Simulation summary

dielectric-dependent r2SCAN hybrid on r2SCAN geometries predicts that N_Si at the Si core of the basal-plane 90° Shockley partial dislocation in SiC [P6₃mc] (4H polytype, Burgers vector 1/3⟨1-100⟩, line along ⟨11-20⟩, glide plane (0001), core structure: glide set, with the single-period reconstruction, one defect per 12.3 Å of line) (remark: the same calculation in r2SCAN missed its lab check in Si; the clean core has a lower form, which was corrected for) has a binding energy to the dislocation (positive = attractive) for a mid-gap Fermi level, charge state 0 at the core and +1 in the bulk of 3.54 eV. DFT-r2SCAN predicts that Ti_Ga at the As core of the 90° Shockley partial dislocation in GaAs [F-43m] (Burgers vector 1/6⟨112⟩, line along ⟨110⟩, glide plane (111), core structure: glide set, with the double-period reconstruction, one defect per 16.0 Å of line) (remark: this method missed its lab check in Si; includes the potential of a charged line, which depends on the cell) has a binding energy to the dislocation (positive = attractive) at a Fermi level 0.2 eV above the VBM of 0.59 eV and a binding energy to the dislocation (positive = attractive) at a Fermi level 0.82 eV above the VBM of 1.50 eV.